First-principles data

At the rev-vdW-DF2 level, GeAs4S7 (P-3m1, trigonal) shows a calculated electronic band gap of 0.62 eV.